aqueous cleavage of the Si-B bond of SiF3-BH3⁻ (a cluster model of boron-doped silicon) by HF, 3 further explicit waters, etchant at 1 mol/L, associative path by ωB97M-V/C-PCM//B3LYP-D4 (remark: this method missed its lab check; the change with temperature is unreliable) → log10 of the Eyring rate per bond in s⁻¹ (80 °C, 1 mol/L of etchant) -6.9
Si(OH)3-H + ClO⁻ reaction (Si–H oxidation in water), 3 further explicit waters, etchant at 1 mol/L, multistep oxidation by LC-ωPBE-D3(BJ)/SMD//B3LYP-D4 (remark: this method missed its lab check; the change with temperature is unreliable; only the oxidant's O transfer was searched, and its Cl transfer may be much faster) → log10 of the Eyring rate per bond in s⁻¹ (80 °C, 1 mol/L of etchant) -3.0
aqueous-phase scission of the germanium–silicon bond in Ge(OH)3-SiH3 (a molecular model for SiGe) by the NH2O⁻ ion, 3 further explicit waters, etchant at 1 mol/L, associative path by PBE0-D3(BJ)/SMD//B3LYP-D4 (remark: this method missed its lab check; the change with temperature is unreliable; B3LYP-D4 and ωB97M-V disagree, so the saddle may be misplaced; ωB97M-V's barriers for Ge and SiGe are far above those from measured etch rates) → log10 of the Eyring rate per bond in s⁻¹ (80 °C, 1 mol/L of etchant) -3.0
aqueous cleavage of the Si-O bond of Si-OH at a corner of the cube Si8O12, whose other corners bear H (a cluster model of SiO2) by water, 3 further explicit waters, in pure water, associative path by ωB97M-V/C-PCM//B3LYP-D4 (remark: this method missed its lab check; the change with temperature is unreliable) → log10 of the Eyring rate per bond in s⁻¹ (80 °C, in pure water) -5.1, log10 of the Eyring rate per bond in s⁻¹ (160 °C, in pure water) -3.6
aqueous oxidation of the Si-Si bond of Si(OH)3-SiH2PH2 (a cluster model of phosphorus-doped silicon) by H2O2, 3 further explicit waters, etchant at 1 mol/L, multistep oxidation by LC-ωPBE-D3(BJ)/SMD//B3LYP-D4 (remark: this method missed its lab check; the change with temperature is unreliable) → log10 of the Eyring rate per bond in s⁻¹ (80 °C, 1 mol/L of etchant) -7.6
the aqueous oxidation of the Si-Si bond of SiHF2-SiH3 (a cluster model of silicon) by H2O2 with HCl, 3 further explicit waters, etchant at 1 mol/L, its parts already together, multistep oxidation by DLPNO-CCSD(T)/CBS//B3LYP-D4 plus ωB97M-V/SMD solvation (remark: this method missed its lab check; the change with temperature is unreliable) → log10 of the Eyring rate per bond in s⁻¹ (80 °C, 1 mol/L of preassociated etchant) -0.2
aqueous cleavage of the Hf-O bond of Hf(OH)3-OTi(OH)3 (a cluster model of doped or mixed HfO2) by acid hydrolysis with H3O⁺, 3 further explicit waters, etchant at 1 mol/L, hydrolysis by LC-ωPBE-D3(BJ)/SMD//B3LYP-D4 (remark: this method missed its lab check; the change with temperature is unreliable; the metal has fewer neighbors than in many solids, so may react far more easily than its film; the metal may hold too few waters; ωB97M-V's barriers on metals are below measured ones; forms with a further bridge, which can be much lower, were left out) → log10 of the Eyring rate per bond in s⁻¹ (80 °C, 1 mol/L of etchant) 2.4, log10 of the Eyring rate per bond in s⁻¹ (160 °C, 1 mol/L of etchant) 4.2
Si(C2H5)(CH3)2-OSiH3 (a model compound for silanized oxides or low-k films) undergoing Si–O cleavage by OH⁻ in aqueous medium, 3 further explicit waters, etchant at 1 mol/L, associative path by ωB97M-V/C-PCM//B3LYP-D4 (remark: this method missed its lab check; the change with temperature is unreliable) → log10 of the Eyring rate per bond in s⁻¹ (80 °C, 1 mol/L of etchant) 1.1